| Compound | System | Method | Remark | Shortest adsorbate–surface C–Ru distance (C of the adsorbate, Ru of the surface) [Å] | Closest Ru···Ru contact between the adsorbed molecule and the surface [Å] | Precursor Ru height relative to the top of the undisturbed layer (highest heavy atom) [Å] | Total Bader charge of the adsorbed molecule [e] |
|---|---|---|---|---|---|---|---|
| clean Ru(0001) | bis(ethylcyclopentadienyl)ruthenium adsorbed on a full inhibitor layer of chlorotrimethylsilane (bound by SiMe3Cl → SiC3H8Cl* + ½ H2; 1.9 per nm²), less one molecule per cell,, slab cell with a surface area of 1.57 nm² | r2SCAN+rVV10 | the inhibitors move aside, over an unknown barrier; the reference layer relaxed to a lower form | 2.17 | 2.51 | -1.2 | -0.48 |